First-principles data

The (10-1) surface of CaBiO3 (P21/c) was studied in r2SCAN+rVV10, where its E_surf equals 1.04 J m-2.
a Sn3Te4(221) slab (Pm-3m) was studied in r2SCAN+rVV10 (remark: perhaps lowered by a distortion), where its E_surf equals 0.24 J m-2.